Compound, Space group, Case, Functional, Calculated direct band gap [eV], measured
PbSnS2, Pmmn, "(010) surface plane, 8.8 Å film", HSE06, 0.913, -
ordered Ga0.75Al0.25P0.25As0.75, P3m1, -, HISS+SOC, 1.868, -
TlO3Cl, R3m, "(11-20) surface plane, 6.0 Å film", HSE06, 5.936, -
Li3ClI2, Imm2, -, HSE06, 5.251, -
Mg2PbS3, -, "film, in (11-20) orientation,, about 8 Å thick (on the ordered crystal's own axes), with Hg for the outermost Pb", HSE03, 1.459, -
ScSeS, P-1, "(010) surface, 9.6 Å film", HISS, 2.994, -
Cu2HgGeS3Te, Cm, -, HISS+SOC, 1.267, -
ThCuAsO, P4/nmm, "(100) surface plane, 3.9 Å film", N12-SX, 0.360, -
InBiTe2, R3m, "(11-20) surface plane, 8.8 Å film", HISS, 1.395, -
BaCaAsF, -, "film, in (101) orientation,, about 8 Å thick (on the ordered crystal's own axes), with Zn for the outermost Ca", sX-LDA, 1.453, -
Pb5SSe3Te, I4mm, "(100) surface, 6.5 Å film", PBEsol, 0.684, -
Sr2AuN, R3m, -, r2SCAN, 0.883, -
ordered WS1.5Te0.5, Cm, "atomically thin sheet, 2 layers", HISS, 1.089, -
CdHg2S3, Imm2, "(100) surface plane, 4.1 Å film", HSE06, 2.332, -
Si2Te2I, P-1, "atomically thin sheet, 2 layers", PBEsol+D3(BJ), 1.793, -
MoSeTe, P6_3mc, "atomically thin sheet, 2 layers", sX-LDA, 0.821, -
SrMgZn2Ge2, P-3m1, "(11-20) surface plane, 8.6 Å film", HSE12s, 0.500, -
K4AgCl5, I4, -, PBEsol, 3.104, -
Zr2N2O, C2/m, -, HSE06, 3.163, -
BaLaNO, R3m, "(11-20) surface plane, 9.4 Å film", HSE06, 1.546, -
ordered Cd0.5Hg0.5S, I-42d, "(110) surface plane, 8.3 Å film", r2SCAN+SOC, 1.476, -
Cu2HgGeS2Se2, Fmm2, "(110) surface plane, 8.4 Å film", HSE06, 0.257, -
CdS, R3m, "(11-20) surface, 6.2 Å film", HSE06, 2.881, "bulk CdS (hexagonal, P63mc): band gap 2.42 eV"
HgZn2Te3, Cc, -, PBEsol+D3(BJ), 0.559, -